First-principles data

Within DFT-HSE06, MnIn₂O₄ (space group Fd-3m) is found to have an ε∞ of 3.88, a n of 1.97, a birefringence magnitude of 0.000, a R (below Eg) of 0.107 and an electronic polarisability of 10.8 Å³ per formula unit. Ba₂GeS₃F₂ (space group Pnma) was studied in DFT-r2SCAN, where its ε∞ equals 3.96, its ionic permittivity equals 5.22, its n equals 1.99, its birefringence magnitude equals 0.130, its R (below Eg) equals 0.110 and its electronic polarisability equals 21.8 Å³ per formula unit. Gd₃OsO₇ (space group Amm2) was studied in DFT-HSE06, where its ε∞ equals 4.88, its n equals 2.21, its birefringence magnitude equals 0.100, its R (below Eg) equals 0.142 and its electronic polarisability equals 19.7 Å³ per formula unit. monoclinic FeNbO₄ (space group P2/c) was studied in r2SCAN+U and HSE06, where its ε∞ equals 5.56, its ionic permittivity equals 23.9, its n equals 2.36, its birefringence magnitude equals 0.146, its R (below Eg) equals 0.164 and its electronic polarisability equals 9.45 Å³ per formula unit. Within DFT-HSE06, WMoSeS3 (space group P3m1) is found to have an ε∞ of 11.1, a n of 3.34, a birefringence magnitude of 1.383, a R (below Eg) of 0.291 and an electronic polarisability of 20.7 Å³ per formula unit. Within DFT-HSE06, K₃GeSe₃ (space group C2/m) is found to have an ε∞ of 4.02, a n of 2.01, a birefringence magnitude of 0.031, a R (below Eg) of 0.112 and an electronic polarisability of 25.8 Å³ per formula unit. Within r2SCAN+U and HSE06, La2AlCrO6 (space group C2/m) is found to have an ε∞ of 4.52, an ionic permittivity of 19.8, a n of 2.13, a birefringence magnitude of 0.034, a R (below Eg) of 0.130 and an electronic polarisability of 14.6 Å³ per formula unit. Na₂Ca₃Ta₂O₉ (space group R32) was studied in DFT-HSE06, where its ε∞ equals 3.18, its n equals 1.78, its birefringence magnitude equals 0.057, its R (below Eg) equals 0.079 and its electronic polarisability equals 22.5 Å³ per formula unit. Within DFT-r2SCAN, BaCu₂HfS₄ (space group I222) is found to have an ε∞ of 5.89, an ionic permittivity of 7.08, a n of 2.43, a birefringence magnitude of 0.131, a R (below Eg) of 0.173 and an electronic polarisability of 28.5 Å³ per formula unit. Within r2SCAN and r2SCAN+rVV10, Cd₅Te₄Se (space group P3m1) is found to have an ε∞ of 7.20, an ionic permittivity of 3.00, a n of 2.68, a birefringence magnitude of 0.034, a R (below Eg) of 0.209 and an electronic polarisability of 53.6 Å³ per formula unit. Within r2SCAN and HSE06, GdCuO₃ (space group R-3c) is found to have an ε∞ of 9.44, an ionic permittivity of 26.2, a n of 3.07, a birefringence magnitude of 0.186, a R (below Eg) of 0.259 and an electronic polarisability of 9.54 Å³ per formula unit. Within DFT-HSE06, Na₂HPO₄ (space group P2₁/c) is found to have an ε∞ of 2.23, a n of 1.49, a birefringence magnitude of 0.047, a R (below Eg) of 0.039 and an electronic polarisability of 6.27 Å³ per formula unit. In experiments on Na2HPO4 (P21/m), the refractive index is 1.499 (at 589 nm, middle principal value). V2O3 (space group C2/c) was studied in PBEsol+U, where its ε∞ equals 8.70, its ionic permittivity equals 8.52, its n equals 2.95, its birefringence magnitude equals 0.478, its R (below Eg) equals 0.244 and its electronic polarisability equals 8.62 Å³ per formula unit. Within r2SCAN and HSE06, Y₃AlVS₇ (space group P6₃) is found to have an ε∞ of 6.23, an ionic permittivity of 8.12, a n of 2.50, a birefringence magnitude of 0.033, a R (below Eg) of 0.183 and an electronic polarisability of 37.5 Å³ per formula unit. Within r2SCAN and HSE06, Sr₂YCu₂GaO₇ (space group Ima2) is found to have an ε∞ of 4.12, an ionic permittivity of 9.62, a n of 2.03, a birefringence magnitude of 0.144, a R (below Eg) of 0.116 and an electronic polarisability of 20.4 Å³ per formula unit. Sr2RhSbO6 (space group P21/c) was studied in DFT-r2SCAN, where its ε∞ equals 6.38, its ionic permittivity equals 8.70, its n equals 2.53, its birefringence magnitude equals 0.031, its R (below Eg) equals 0.187 and its electronic polarisability equals 19.3 Å³ per formula unit. Within DFT-HSE06, Y2GeO5 (space group C2/c) is found to have an ε∞ of 3.29, a n of 1.81, a birefringence magnitude of 0.022, a R (below Eg) of 0.084 and an electronic polarisability of 11.7 Å³ per formula unit. In experiments on Y2GeO5 (phase not stated), the refractive index is 1.848. Within DFT-HSE06, AgTeO₃ (space group P2₁/m) is found to have an ε∞ of 4.57, a n of 2.14, a birefringence magnitude of 0.127, a R (below Eg) of 0.132 and an electronic polarisability of 8.97 Å³ per formula unit. NiFe₅O₈ (space group C2/m) was studied in r2SCAN+U and HSE06 (remark: has imaginary modes), where its ε∞ equals 5.84, its n equals 2.42, its birefringence magnitude equals 0.182, its R (below Eg) equals 0.172, its electronic polarisability equals 21.8 Å³ per formula unit and its max. polar LO freq. equals 699 cm^-1. Ba₂Mg₂Sb₂O (space group P6₃/mmc) was studied in r2SCAN and r2SCAN+rVV10, where its ε∞ equals 7.82, its ionic permittivity equals 7.54, its n equals 2.80, its birefringence magnitude equals 0.384, its R (below Eg) equals 0.224 and its electronic polarisability equals 32.8 Å³ per formula unit. Ba2NdAlO5 (space group P21) was studied in DFT-HSE06, where its ε∞ equals 3.53, its n equals 1.88, its birefringence magnitude equals 0.049, its R (below Eg) equals 0.093 and its electronic polarisability equals 16.5 Å³ per formula unit. Tl₆SI₄ (space group P4/mnc) was studied in r2SCAN and r2SCAN+rVV10, where its ε∞ equals 6.66, its ionic permittivity equals 11.0, its n equals 2.58, its birefringence magnitude equals 0.080, its R (below Eg) equals 0.195 and its electronic polarisability equals 62.6 Å³ per formula unit. Within DFT-HSE06, Bi16O25 (space group I-42m) is found to have an ε∞ of 10.1, a n of 3.18, a birefringence magnitude of 0.947, a R (below Eg) of 0.273 and an electronic polarisability of 123 Å³ per formula unit. Within r2SCAN and r2SCAN+rVV10, SrAu₂F₁₂ (space group P-4m2) (remark: has imaginary modes) is found to have an ε∞ of 2.48, a n of 1.57, a birefringence magnitude of 0.011, a R (below Eg) of 0.050, an electronic polarisability of 18.9 Å³ per formula unit and a max. polar LO freq. of 681 cm^-1.